Computed values

According to GGA-PBE, neutral antisite Se on the S sublattice (Se(S)) in trigonal Hf3SSe4Te [P3m1, no. 156] (36 atoms per supercell) has a near-Fermi-level density of states (DOS, window half-width ≈ 0.4 eV) of 0.138 states/eV per atom.
At the LDA level, a two-dimensional crystal of monoclinic indium monoselenide [C2/m, no. 12] (layer count 2) shows a computed smallest direct gap of 1.665 eV. Experimentally, bulk InSe (layered) has a smallest direct gap of 1.42 eV (optical).